RPBE//rev-vdW-DF2 run on step NH3* + Cl* → NH2* + HCl* on Ir(111) with a preadsorbed Cl coverage of 7.8 nm⁻², 1.03 nm² surface supercell (remark: the layer rearranges into a higher form than its reference, and a lower one may exist; the barrier may be too high, as the path starts above the reactants' lowest state; the search may have missed a lower arrangement of the layer) finished: activation energy relative to the separately adsorbed reactants = 1.26 eV, Ea of the reverse step, with the products adsorbed apart as the reference = 0.29 eV
rev-vdW-DF2 run on HfI2* + H* -> HfI* + HI* on Hf/N-terminated HfN (100) (remark: this method missed its lab check; freeing the products takes more than this barrier; a reactant or product has no intact minimum) finished: activation energy relative to the separately adsorbed reactants = 2.99 eV
rev-vdW-DF2 run on the reaction Rh(EtCp)(cod)* + H* → Rh(cod)* + EtCpH* on Rh(211), EtCpH: 1-ethylcyclopentadiene, cod: 1,5-cyclooctadiene (remark: this method missed its lab check; an adsorbate's ring lies on the surface, and has nearly left its metal; the saddle is only one stage's, and another may be higher; a lower path, on which other bonds change too, may exist; the barrier may be far too high, as the path may not begin at the reactant's lowest pose; DFT didn't follow the whole path) finished: activation energy relative to the separately adsorbed reactants = 1.08 eV
optB88-vdW//rev-vdW-DF2 run on reaction Ru(CH2CHCHCH2)(PhEt)* + O* → Ru(CH2CHCHCH2)* + cyclo[C(CH2CH3)(O)CHCHCHCHCH]* on Ru(0001) precovered with 7.5 O per nm², 1.59 nm² cell, PhEt: ethylbenzene (remark: the same calculation in rev-vdW-DF2 missed its lab check on clean surfaces' barriers; an adsorbate's ring lies on the surface, and has nearly left its metal; an adsorbed state may be short-lived; the barrier may be far too high, as the path may not begin at the reactant's lowest pose; the barrier may be too low, as DFT didn't follow the whole path; DFT didn't follow the whole path) finished: activation energy relative to the separately adsorbed reactants = 1.49 eV
r2SCAN+rVV10//rev-vdW-DF2 run on reaction Mo(CH2CHCH2)Cp(CO)2* + O* → Mo(CH2CHCH2)(CO)2* + cyclo[CH(O)CHCHCHCH]* on Mo(110) precovered with 9.1 O per nm², 1.75 nm² surface supercell (remark: the same calculation in rev-vdW-DF2 missed its lab check on clean surfaces' barriers; the layer rearranges into a higher form than its reference, and a lower one may exist; the barrier may be too low, as DFT didn't follow the whole path; only an estimate, as no saddle converged) finished: activation energy relative to the separately adsorbed reactants = 4.07 eV
optB88-vdW//rev-vdW-DF2 run on reaction TiCpCl3* + SiI3* → TiCpCl2* + SiClI3* on Si-terminated C49-TiSi2(021) (axes a < c < b) (remark: the same calculation in rev-vdW-DF2 missed its lab check; an adsorbed state has a lower form, perhaps behind a barrier; the surface itself rearranges; an adsorbate has partly split; only an estimate, as no saddle converged; further bonds break past the saddle) finished: activation energy relative to the separately adsorbed reactants = 0.53 eV
r2SCAN+rVV10//rev-vdW-DF2 run on the reaction Ta(N(CH3)2)5(NH)* + H* → Ta(N(CH3)2)4(NH)* + HN(CH3)2* on N-terminated ε-TaN(10-11) (remark: the same calculation in rev-vdW-DF2 missed its lab check) finished: activation energy relative to the separately adsorbed reactants = 1.95 eV
optB88-vdW//rev-vdW-DF2 run on the reaction NiCl2* + Al* → AlCl* + NiCl* on Ni(111) (remark: the same calculation in rev-vdW-DF2 missed its lab check; the saddle is only one stage's, and another may be higher; a lower minimum lies just before the saddle; DFT didn't follow the whole path; the top lies below the separated reactants or products) finished: activation energy relative to the separately adsorbed reactants = -0.14 eV
rev-vdW-DF2 run on reaction Al(CH3CH(CH2)CH3)* + H* → Al* + CH3CH(CH3)CH3* on Al/Cu-terminated θ-CuAl2(101) (remark: this method missed its lab check) finished: activation energy relative to the separately adsorbed reactants = 1.55 eV
optB88-vdW//rev-vdW-DF2 run on Al(N(CH3)2)* + H* → Al* + HN(CH3)2* on Al/Ru-terminated RuAl(110) (remark: the same calculation in rev-vdW-DF2 missed its lab check; the saddle is only one stage's, and another may be higher; DFT didn't follow the whole path) finished: activation energy relative to the separately adsorbed reactants = 1.28 eV
r2SCAN+rVV10//rev-vdW-DF2 run on conversion of surface-bound Al(CH3)3 and PtF6 into surface-bound Al(CH3)3F and PtF5 on Pt(111) (remark: the same calculation in rev-vdW-DF2 missed its lab check; a bond is so stretched that an adsorbate may be little more than its pieces; only an estimate, as no saddle converged; the top lies below the separated reactants or products) finished: activation energy relative to the separately adsorbed reactants = -0.03 eV
rev-vdW-DF2 run on Zr(C2H5)F3_ads + H_ads → ZrF3_ads + C2H6_ads on the Al-terminated D023-ZrAl3(110) surface (remark: this method missed its lab check; the saddle is only one stage's, and another may be higher; DFT didn't follow the whole path) finished: activation energy relative to the separately adsorbed reactants = 0.78 eV